Computed values

crystal; symmetry; case; method; remark; result
Pb2MgHgS4; Pmm2, #25; -; SevenNet-0 (machine-learned potential); without LO-TO splitting; highest zone-center phonon frequency 260 cm⁻¹
Ca2LaTaO6; P21/c, #14; -; WC; -; hole mass (harmonic mean over directions) 3.106 m_e
Y4Ru4Ga; C2/m; on the lattice of Y4Co4Ga; SevenNet-0 (machine-learned potential); -; bulk modulus 144 GPa
Cu2In3Au2; C2/m; -; HSE12; -; density of states within about 0.2 eV of the Fermi level 0.258 states/eV per atom
Sc2InTe; R-3m, #166; -; MS2; -; "density of states within about 0.2 eV of the Fermi level 0.452 states/eV per atom; mean Fermi velocity 4.574 10⁵ m/s"
La4NiPt3Sn2; Cm, #8; ε_biax = +2% in the (010) plane; PBEsol; -; "density of states within about 0.2 eV of the Fermi level 0.650 states/eV per atom; energy relative to the unstrained cell 5.971 meV/atom; mean in-plane stress, positive in tension 1.980 GPa"
MnO; R-3m, #166; ε_biax = -2.4% in the (0001) plane; rigid-ion Morse (force field); doubtful; "energy relative to the unstrained cell 10.57 meV/atom; mean in-plane stress, positive in tension -6.694 GPa"
Ca2GeS4; P21/m, #11; +1.2% uniaxial deformation along [001]; HSE06; -; "calculated smallest direct gap 3.398 eV; energy relative to the unstrained cell 0.814 meV/atom; uniaxial stress, positive in tension 0.818 GPa"